When a surface Hf atom (bonded to 4 O and 2 F, and to Cl of the adsorbate; 1.0 Å below the adsorbate-free surface's top heavy atom; Hf-O 1.93 to 2.24 Å, Hf-F 2.09 to 2.12 Å, Hf-adsorbate Cl 2.97 Å) beside intact adsorbed AlCl3 on fluorinated monoclinic HfO2(001), with 7.6 bridging F per nm² (coverage 0.95 per nm²) is calculated with r2SCAN ΔSCF on r2SCAN+rVV10 geometries (remark: its lab check passed, but had no case like this; one of several forms of this termination; the surface is metastable, as it has a lower form; its calibration, in a metal, may not carry over; less sure for a transition metal in a compound), the Hf 4f7/2 BE (vs. E_vac of the adsorbate-free surface, one-point calibration to experiment) is 22.75 eV.